DFT results

| compound | symmetry | system | functional | remark | result |
|---|---|---|---|---|---|
| ScRuSi | P-62m, hexagonal | (10-10) slab, film 17.8 angstroms in thickness | r2SCAN+SOC | doubtful: it includes the strain energy of another functional's geometry | E<sub>surf</sub> 2.31 J/m² |
| Sb<sub>2</sub>O<sub>3</sub> | Pccn, orthorhombic | (001) slab, film 10.8 angstroms in thickness | r²SCAN | - | EA 3.29 eV |
| RhCu<sub>2</sub>Al<sub>3</sub> | P4/mmm, tetragonal | - | MACE-MPA-0 (machine-learned potential) | - | E<sub>f</sub> -0.50 eV atom⁻¹ |
| Ra<sub>2</sub>CuPoO<sub>6</sub> | Fm-3m, cubic | neutral O vacancy defect, 40-atom supercell | PBEsol+U | - | DOS near E<sub>F</sub> (about ±0.4 eV) 0.242 states/eV per atom |
| Sr<sub>3</sub>Ga<sub>2</sub>Al<sub>2</sub> | C2/m, monoclinic | Zn at the Al position, sublattice concentration 1/8 | HISS | - | DOS near E<sub>F</sub> (about ±0.4 eV) 0.462 states/eV per atom |
| HgZn<sub>2</sub>Se<sub>3</sub> | Cc, monoclinic | S at the Se position (site 2 of 3), sublattice concentration 1/18 | PBEsol | - | calculated largest energy gap near the Fermi level 0.385 eV; calculated energy gap between occupied and unoccupied states 0.385 eV |
| Pd2Al | Pnma | - | optB88-vdW | - | DOS near E<sub>F</sub> (about ±0.4 eV) 0.355 states/eV per atom |
| Ru<sub>3</sub>Co<sub>3</sub>Cu<sub>2</sub> | Pmm2, orthorhombic | - | HSE06 | - | calculated energy gap 0.00 eV |
| ZrPd<sub>2</sub>Cu | - | slab model of the (100) surface, ~8 Å thick ({110} of the parent tetragonal lattice) | r²SCAN | - | vacuum work function 4.17 eV |
| CaLa4Y | P4/mmm | - | PET-MAD-S 1.6 (machine-learned potential) | - | lowest optical phonon frequency at Γ (imaginary shown as negative) 30.84 cm^-1 |
| CrRu2Zn | P4/mmm | Mg substituting for Zn, 12.5% Mg | r²SCAN | - | DOS near E<sub>F</sub> (about ±0.4 eV) 0.804 states/eV per atom; DOS spin polarization near E<sub>F</sub> 47.37 %; largest atomic spin magnetic moment 1.711 μ_B |
| Sb<sub>2</sub>Te<sub>2</sub>O<sub>7</sub> | C2/m, monoclinic | - | HSE06 | doubtful: two programs disagree under PBEsol | mean NN distance 1.941 Å |
| Ti4GaC2Se | P-6m2 | Nb substituting for Ti (site 2 of 2), 1 in 16 | rev-vdW-DF2 | doubtful: it includes the strain energy of another functional's geometry | substitutional energy 0.26 eV |
| Zr<sub>2</sub>TiN<sub>2</sub> | C2/m, monoclinic | (010) slab, film 9.2 angstroms in thickness | HISS | - | DOS near E<sub>F</sub> (about ±0.2 eV) 0.289 states/eV per atom |
| Sr<sub>6</sub>Si<sub>2</sub>SO | C2/m, monoclinic | - | MS1 | - | cell volume per atom 30.1 Å3/atom |
| Hf2ZrS3Se3 | P31m | neutral Cu interstitial, 27-atom cell | rVV10 | doubtful | cell spin magnetic moment 0.241 μ_B; largest atomic spin magnetic moment 0.023 μ_B |
| YSc<sub>2</sub>PtGa<sub>3</sub>Ge<sub>2</sub> | Amm2, orthorhombic | (010) slab, film 11.9 angstroms in thickness | r²SCAN | - | vacuum work function 3.55 eV |
| CsRbLiDyBr6 | Pmmm | - | PBEsol | doubtful: the cell and its end members may not have kept one structure | mixing energy relative to Rb<sub>2</sub>LiDyBr<sub>6</sub> and Cs<sub>2</sub>LiDyBr<sub>6</sub> in the P4/mmm structure 0.084 meV/atom |
| Ba<sub>2</sub>Au<sub>5</sub>Ag<sub>5</sub> | Pmmm, orthorhombic | Cs at the Ba position (next to 12 Ag and 6 Au), 25% Cs substitution | HSE06 | - | DOS near E<sub>F</sub> (about ±0.4 eV) 0.320 states/eV per atom |
| Sc<sub>2</sub>Ag<sub>2</sub>C | - | slab model of the (11-20) surface, ~10 Å thick, indexed on the ordered crystal's axes, outermost Sc replaced by Lu | PBEsol | - | DOS near E<sub>F</sub> (about ±0.2 eV) 0.481 states/eV per atom |
| TiMoSiGe | Pmm2, orthorhombic | - | HSEsol | - | DOS near E<sub>F</sub> (about ±0.4 eV) 0.412 states/eV per atom |
| ordered Cd<sub>0.5</sub>Zn<sub>0.5</sub>S<sub>0.5</sub>Se<sub>0.5</sub> | Pm, monoclinic | (010) slab, film 18.1 angstroms in thickness | PBEsol | - | ionisation energy 5.71 eV |
| MgZn6Ga2 | Immm | (010) surface, 14.9 Å film | BLYP | - | vacuum work function 3.55 eV |
| ordered Sr<sub>0.8</sub>Ca<sub>0.2</sub>Te | I4/mmm, tetragonal | (110) slab, film 13.1 angstroms in thickness | HSE06 | - | mean NN distance 3.253 Å; slab thickness between the outermost nuclei 10.18 Å; minimum interatomic distance 3.115 Å |
| Zr<sub>2</sub>AgAl | P4/mmm, tetragonal | Zn at the Al position, sublattice concentration 1/8 | r²SCAN | - | lattice parameter a 3.060 Å; c 8.252 Å; mean distance between the dopant and its 12 nearest neighbours 2.984 Å; per-atom volume change ΔV/V<sub>0</sub> -0.197 % |
| ZrNi<sub>4</sub>P<sub>2</sub> | P4<sub>2</sub>/mnm, tetragonal | (001) slab, film 7.1 angstroms in thickness | HSE06 | - | calculated energy gap 0.00 eV |
| Ti<sub>2</sub>Rh<sub>8</sub>ZnIn<sub>3</sub>Ga<sub>2</sub> | I4/mmm, tetragonal | - | SG4 | - | DOS near E<sub>F</sub> (about ±0.4 eV) 0.482 states/eV per atom |
| La<sub>2</sub>Ni<sub>3</sub>Ge | P-6m2, hexagonal | (11-20) slab, film 6.1 angstroms in thickness | HISS | - | calculated energy gap 0.00 eV |
| KLiO | Cmce | (001) surface, 12.8 Å film | r2SCAN+D3(BJ)-ATM | - | EA 1.76 eV |
| RuCo4Ni | Amm2 | - | r²SCAN | - | lattice parameter a 4.090 Å; b lattice parameter 2.518 Å; c 13.12 Å; density 9.718 g/cc; mean NN distance 2.465 Å; minimum interatomic distance 2.439 Å |
| Mg3FeAl9Si5 | P31m | Bi substituting for Si (site 2 of 2), 1 in 15 | LDA | - | DOS near E<sub>F</sub> (about ±0.4 eV) 0.271 states/eV per atom |
| La<sub>2</sub>Mn<sub>2</sub>O<sub>3</sub>Se<sub>2</sub> | I4/mmm, tetragonal | (100) slab, film 8.1 angstroms in thickness | PBEsol | not the ground state | DOS near E<sub>F</sub> (about ±0.2 eV) 0.273 states/eV per atom; DOS spin polarization near E<sub>F</sub> -53.33 %; largest atomic spin magnetic moment 3.787 μ_B |